BiSb$_{3}$Se$_{4}$Te$_{2}$ (Cm, #8), sheet, 2-layer slab | HSE06+D3 (remark: doubtful) | electron affinity: 4.6 eV